## BiGaHfO5 (C2/c)
r²SCAN results
d$_{NN}$(Ga–O): 1.83 Å
d$_{NN}$(Hf–O): 2.04 Å
d$_{NN}$(Bi–O): 2.23 Å

## C8H6CuN8 (C2/c)
r²SCAN+rVV10 results
mean Bader atomic volume of copper: 9.3 Å³
mean Bader atomic volume of carbon: 10.2 Å³
mean Bader atomic volume of nitrogen: 19.6 Å³
mean Bader atomic volume of hydrogen: 3.9 Å³

## NiCuGa$_4$ (I4/mcm, tetragonal)
r²SCAN results
reflectance at a wavelength of 450 nm: 61 %
reflectance at a wavelength of 550 nm: 56 %
reflectance at a wavelength of 633 nm: 61 %
reflectance at a wavelength of 650 nm: 63 %

## Tm$_3$Pt (Pnma, orthorhombic)
r²SCAN results
average QTAIM charge of Tm: 0.95 e
average QTAIM charge of Pt: -2.86 e

## Na$_2$PmDyTe$_4$ (P2/m, monoclinic)
r²SCAN+rVV10 results
splitting of the top two valence bands: 0.00 eV

## Sc$_2$Pt$_3$Sn (P$\bar{3}$m1, trigonal)
r²SCAN results
average QTAIM charge of Sc: 1.69 e
average QTAIM charge of Pt: -1.33 e
average QTAIM charge of Sn: 0.62 e

## CdNi$_2$TeO$_6$ (R3, rhombohedral)
r²SCAN+U results
electric field gradient V$_{zz}$ at Cd: 7.02 ×10²¹ V/m²
Cd quadrupolar asymmetry parameter η$_Q$: 0.00
electric field gradient V$_{zz}$ at Te: 1.37 ×10²¹ V/m²
Te quadrupolar asymmetry parameter η$_Q$: 0.00

## CaMgOS (Pca2$_1$, orthorhombic)
r²SCAN results
shear modulus μ: 42.3 GPa
Young's modulus E: 107 GPa
Poisson's ratio: 0.26
density ρ: 2.59 g/cm^3
inverse volume compressibility: 75.4 GPa
universal anisotropy index A^U: 0.23